PET-OMat-S (machine-learned potential) gives Al substituting for Ge in V7Ge (Pm-3) (1 in 4) a substitution energy E_sub of 0.68 eV.

r²SCAN predicts that Sc substituting for Ca in CaWO4 (I41/a) (1 in 8) has a substitution energy E_sub of 1.16 eV.

r²SCAN predicts that a substitutional Si impurity at the As site in palladium copper arsenide (Pd5CuAs) (No. 123) (1 of 4 replaced) has a substitution energy E_sub of -0.69 eV.

GGA-PBEsol predicts that a substitutional Se impurity at the Br site (next to 2 Be) in cesium beryllium bromide (CsBeBr3) (No. 36) (1 of 18 replaced) has a substitution energy E_sub of 2.22 eV.